Simulation summary

AlInPSb (Cm, monoclinic)
functional: HSE
ΔH$_f$: -0.35 eV/atom

Hg$_3$PbSe$_4$ (P$\bar{4}$3m, cubic)
functional: DFT-LDA
ΔH$_f$: -0.17 eV/atom

Na$_2$InScS$_4$ (P$\bar{3}$m1, trigonal)
functional: HSE
ΔH$_f$: -1.46 eV/atom

MgYPd2 (Fm-3m)
functional: SCAN+rVV10
ΔH$_f$: -0.86 eV/atom

Rb$_2$ZrClI$_3$Br$_2$ (Cm, monoclinic)
functional: mBEEF
ΔH$_f$: -1.77 eV/atom

Y$_5$LiS$_8$ (I$\bar{4}$, tetragonal)
functional: HSE
ΔH$_f$: -2.21 eV/atom

ScTi$_2$PdN (I4/mcm, tetragonal)
functional: SevenNet-0 (machine-learned potential)
ΔH$_f$: -1.07 eV/atom

PbGeSi4 (Imm2)
functional: HSE
remark: doubtful: it includes the strain energy of another functional's geometry
ΔH$_f$: 0.22 eV/atom